With r2SCAN+rVV10 with HSE06 band edges, we obtain for iridium trifluoride (01-12) (R-3c) contacted by ZrRh3 (111) (Pm-3m) (remark: this method failed a lab check: a barrier's change between two metals on one substrate) a Schottky barrier Φ_n of 2.38 eV and a Schottky barrier Φ_p of 0.85 eV.